Calculated properties

gas-phase silylation Ti(N(CH3)2)2Cl2 + SiH4 → Ti(N(CH3)2)2(SiH3)Cl + HCl by ωB97X-D3(BJ) → reaction entropy at 298 K and 1 bar 9.3 J/(mol K), zero-point contribution to the reaction enthalpy -4.1 kJ/mol
the gas-phase oxidative addition Ir(acac)(CO) + HCl → IrH(acac)Cl(CO), acac: acetylacetonate by ωB97X-D3(BJ) → reaction entropy at 298 K and 1 bar -142.1 J/(mol K), zero-point contribution to the reaction enthalpy 8.4 kJ/mol
gas-phase reaction Si(CH3)3(N(CH3)2) + SiH3NHSiH3 → Si(CH3)3(N(SiH3)2) + HN(CH3)2, second reactant: a molecular model of an imide bridge; surface modeled: silicon nitride by ωB97X-D3(BJ) → reaction entropy at 298 K and 1 bar -20.0 J/(mol K), zero-point contribution to the reaction enthalpy 4.8 kJ/mol
gas-phase reaction CH3CH2SH + Si(O)(OSiH3)3 → CH2CH2SH + Si(OH)(OSiH3)3, second reactant: a molecular model of a non-bridging oxygen, which is an Si-O radical; surface modeled: silica by ωB97X-D3(BJ) → reaction entropy at 298 K and 1 bar -0.5 J/(mol K), zero-point contribution to the reaction enthalpy -7.5 kJ/mol
vapor-phase SiH4 addition to MoO2I2 producing MoH(O)(SiH3O)I2 by ωB97X-D3(BJ) → reaction entropy at 298 K and 1 bar -130.6 J/(mol K), zero-point contribution to the reaction enthalpy 9.0 kJ/mol
gas-phase reaction ZrF4 + HCl → ZrClF3 + HF by ωB97X-D3(BJ) → reaction entropy at 298 K and 1 bar 9.6 J/(mol K), zero-point contribution to the reaction enthalpy 4.6 kJ/mol
gas-phase reaction C6H5NH2 + Si(NH2)4 → NH3 + Si(NH2)3(NHC6H5), second reactant: a molecular model of an amino group; surface modeled: silicon nitride by ωB97X-D3(BJ) → reaction entropy at 298 K and 1 bar -9.7 J/(mol K), zero-point contribution to the reaction enthalpy -4.2 kJ/mol
the gas-phase ligand exchange NbF5 + Al(C2H5)3 → Nb(C2H5)F4 + Al(C2H5)2F by ωB97X-D3(BJ) → reaction entropy at 298 K and 1 bar 21.3 J/(mol K), zero-point contribution to the reaction enthalpy 2.2 kJ/mol
gas-phase reaction HfCpCl3 + Si(NH2)(OSiH3)3 → Hf(NH2)CpCl2 + SiCl(OSiH3)3, second reactant: a molecular model of an amino group on oxide; surface modeled: silicon oxynitride by ωB97X-D3(BJ) → reaction entropy at 298 K and 1 bar 1.1 J/(mol K), zero-point contribution to the reaction enthalpy -2.3 kJ/mol
the gas-phase ligand exchange SiHCl3 + Zn(C2H5)2 → SiCl3CH2CH3 + ZnH(C2H5) by ωB97X-D3(BJ) → reaction entropy at 298 K and 1 bar -6.7 J/(mol K), zero-point contribution to the reaction enthalpy -2.1 kJ/mol
the gas-phase ligand exchange Ga(CH3)3 + SiH(CH3)3 → GaH(CH3)2 + Si(CH3)4 by ωB97X-D3(BJ) → reaction entropy at 298 K and 1 bar -15.6 J/(mol K), zero-point contribution to the reaction enthalpy -1.1 kJ/mol
vapor-phase BH3 addition to MoOF4 producing MoH(BH2O)F4 by ωB97X-D3(BJ) (remark: a species has a lower, rearranged form) → reaction entropy at 298 K and 1 bar -125.7 J/(mol K), zero-point contribution to the reaction enthalpy 12.3 kJ/mol
the gas-phase ligand exchange BBr3 + Zn(C2H5)2 → BBr2CH2CH3 + Zn(C2H5)Br by ωB97X-D3(BJ) → reaction entropy at 298 K and 1 bar 3.2 J/(mol K), zero-point contribution to the reaction enthalpy 4.6 kJ/mol
vapor-phase conversion of RhH(CO)4 and OH into Rh(CO)4 and H2O by an abstraction mechanism by ωB97X-D3(BJ) → reaction entropy at 298 K and 1 bar 11.0 J/(mol K), zero-point contribution to the reaction enthalpy 9.4 kJ/mol
gas-phase oxidative addition CoCp(CO) + HCl → CoHCpCl(CO) by ωB97X-D3(BJ) (remark: a species has a lower, rearranged form) → reaction entropy at 298 K and 1 bar -159.8 J/(mol K), zero-point contribution to the reaction enthalpy 12.7 kJ/mol
gas-phase ligand exchange Ru(CH3)Cp(CO)2 + SiH2Cl2 → RuCpCl(CO)2 + SiH2ClCH3 by ωB97X-D3(BJ) → reaction entropy at 298 K and 1 bar 9.9 J/(mol K), zero-point contribution to the reaction enthalpy -1.7 kJ/mol
the gas-phase ligand exchange SiBr4 + AlH(CH3)2 → SiHBr3 + Al(CH3)2Br by ωB97X-D3(BJ) → reaction entropy at 298 K and 1 bar 15.9 J/(mol K), zero-point contribution to the reaction enthalpy 6.9 kJ/mol
ligand-exchange channel of the gas-phase TiCl4 + SiH3N(CH3)2 reaction leading to Ti(N(CH3)2)Cl3 + SiH3Cl by ωB97X-D3(BJ) → reaction entropy at 298 K and 1 bar 5.4 J/(mol K), zero-point contribution to the reaction enthalpy -1.0 kJ/mol
gas-phase oxidative addition Ru(cod)(CO)2 + SiH4 → RuH(SiH3)(cod)(CO)2, cod: 1,5-cyclooctadiene by ωB97X-D3(BJ) (remark: the path may end in a higher isomer of the product) → reaction entropy at 298 K and 1 bar -164.3 J/(mol K), zero-point contribution to the reaction enthalpy 12.3 kJ/mol
W(CO)5 + NH3 → WH(NH2)(CO)5 (gas phase, oxidative addition) by ωB97X-D3(BJ) → reaction entropy at 298 K and 1 bar -134.0 J/(mol K), zero-point contribution to the reaction enthalpy -4.4 kJ/mol
homogeneous gas reaction Al(CH3)3 + SiCl2 → Al(SiCl2CH3)(CH3)2 (bond insertion) by ωB97X-D3(BJ) → reaction entropy at 298 K and 1 bar -151.1 J/(mol K), zero-point contribution to the reaction enthalpy 9.6 kJ/mol
formation of RhH(Me-amd)Cl(CO)2 from Rh(Me-amd)(CO)2 and HCl by gas-phase oxidative addition, Me-amd: N,N'-dimethylacetamidinate by ωB97X-D3(BJ) (remark: a species has a lower, rearranged form; the path may end in a higher isomer of the product) → reaction entropy at 298 K and 1 bar -162.6 J/(mol K), zero-point contribution to the reaction enthalpy 10.8 kJ/mol
gas-phase oxidative addition IrCp(CO) + Si2H6 → Ir(SiH3)2Cp(CO) by ωB97X-D3(BJ) → reaction entropy at 298 K and 1 bar -187.2 J/(mol K), zero-point contribution to the reaction enthalpy 11.9 kJ/mol
the gas-phase ligand exchange SiCl4 + Al(C2H5)3 → SiCl3CH2CH3 + Al(C2H5)2Cl by ωB97X-D3(BJ) → reaction entropy at 298 K and 1 bar 16.8 J/(mol K), zero-point contribution to the reaction enthalpy 5.1 kJ/mol
the gas-phase oxidative addition Ir(MeCp) + CH3CH2I → Ir(C2H5)(MeCp)I by ωB97X-D3(BJ) → reaction entropy at 298 K and 1 bar -190.5 J/(mol K), zero-point contribution to the reaction enthalpy 6.2 kJ/mol
gas-phase reaction SnCl4 + HCOOH → Sn(HCOO)Cl3 + HCl by ωB97X-D3(BJ) → reaction entropy at 298 K and 1 bar -10.6 J/(mol K), zero-point contribution to the reaction enthalpy -10.9 kJ/mol
gas-phase oxidative addition Ru(CH3)Cp(CO) + Si2H6 → Ru(SiH3)2(CH3)Cp(CO) by ωB97X-D3(BJ) → reaction entropy at 298 K and 1 bar -198.0 J/(mol K), zero-point contribution to the reaction enthalpy 18.3 kJ/mol
vapor-phase SiH4 addition to MoO2F2 producing MoH(O)(SiH3O)F2 by ωB97X-D3(BJ) → reaction entropy at 298 K and 1 bar -124.0 J/(mol K), zero-point contribution to the reaction enthalpy 9.0 kJ/mol
gas-phase reaction WCl5 + cyclo[CH2SiH2CH2SiH2] → W(CH2SiH2CH2SiH2Cl)Cl4, second reactant: a molecular model of a carbosilane ring of two Si; surface modeled: a low-k organosilicate by ωB97X-D3(BJ) → reaction entropy at 298 K and 1 bar -155.5 J/(mol K), zero-point contribution to the reaction enthalpy 7.7 kJ/mol
ligand redistribution TaBr5(g) + AlH3(g) → TaHBr4(g) + AlH2Br(g) by ωB97X-D3(BJ) → reaction entropy at 298 K and 1 bar 29.0 J/(mol K), zero-point contribution to the reaction enthalpy 6.9 kJ/mol
the gas-phase reaction CoCp(CO)2 + Si(OH)4 → Co(OSi(OH)3)(CO)2 + CpH, second reactant: a molecular model of a silanol, in a model with no Si-H; surface modeled: silica by ωB97X-D3(BJ) (remark: the new group bends back onto the metal, which a surface may not allow) → reaction entropy at 298 K and 1 bar 30.1 J/(mol K), zero-point contribution to the reaction enthalpy -8.3 kJ/mol
ligand redistribution CuCl(g) + Si2H6(g) → CuH(g) + SiH3SiH2Cl(g) by ωB97X-D3(BJ) → reaction entropy at 298 K and 1 bar 6.5 J/(mol K), zero-point contribution to the reaction enthalpy -5.6 kJ/mol